First-principles data

We ran MACE-MPA-0 (machine-learned potential) on SnHfCs$_{4}$I$_{12}$ [R$\bar{3}$m] and found that its E$_{form}$ is -1.3 eV atom⁻¹.

When Pt$_{8}$GeSi$_{7}$ [Pm] is calculated with SevenNet-l3i5 (machine-learned potential), the E$_{form}$ is -0.7 eV atom⁻¹.

We ran DFT-LDA on Sc$_{2}$Ge$_{2}$Se$_{5}$ [P$\bar{3}$m1] and found that its E$_{form}$ is -1.0 eV atom⁻¹.

We ran GGA-PBE on Al$_{2}$Ga$_{2}$Sb$_{3}$As [Fmm2] and found that its E$_{form}$ is -0.2 eV atom⁻¹.